isolated slab with 6 metal-atom layers built from bulk ferroelectric Pca21 Hf0.5Zr0.5O2 in the (010) orientation, polar axis along c, alternating Hf and Zr planes, 4 H2O adsorbed per 27 Å² surface cell on each side
functional: one-shot HSE06 on r2SCAN+rVV10 orbitals and geometries
remark: this method missed its lab check; some molecules are loosely bound and turn easily; sensitive to the arrangement of H; the k-mesh can miss a band edge
bulk-referenced ionization potential (average of the two surfaces): 8.52 eV

a free-standing (100) film of 6 cation layers cut from antipolar orthorhombic (Pbca) HfO2, indexed on a 10.0 × 5.2 × 5.0 Å cell, with 1 NH3 taken up on each face per 26 Å² cell
functional: r2SCAN+rVV10
remark: not checked against measurements; sensitive to the arrangement of H; the k-mesh can miss a band edge
mean ionization potential (IP) of the top and bottom surfaces: 5.42 eV
EA (average of both surfaces): 0.93 eV
calculated band gap (counting any surface states): 4.50 eV